Calculated properties

* tetragonal LaCu2Si2 (I4/mmm, #139): RPBE + Boltzmann transport (remark: the same calculation in r2SCAN missed its lab check) phonon-limited electrical resistivity along a at 673 K 30.7 μΩ-cm, electron-phonon resistivity at 673 K along [001] 29.7 μΩ-cm, direction-averaged phonon-limited resistivity at 673 K 30.4 μΩ-cm